Simulation summary

formula, case, method, remark, result
M-phase (P21/c) HfO₂ (001) film with 2 layers of metal ions and vacuum on both sides, 2 O replaced by 2 F apiece on each surface per 26 Å² cell, one-shot HSE06 on r2SCAN+rVV10 orbitals and geometries, not checked against measurements; the k-mesh can miss a band edge, VBM depth below the mean vacuum level of the two faces 10.50 eV; electron affinity averaged over both surfaces 3.43 eV; calculated bandgap (counting any surface states) 7.07 eV
(111) slab in vacuum with 5 cation layers cleaved from bulk cubic ZrO₂ (space group P-43m), "at -3% biaxial strain, bare, held to its symmetry", one-shot HSE06 on r2SCAN+rVV10 orbitals and geometries, this method missed its lab check; keeps its phase only while its symmetry is held; the k-mesh can miss a band edge, ionisation energy from the bulk band edge (polarisation's positive face) 8.06 eV; bulk-based ionization potential (IP) of the negative polar face 8.56 eV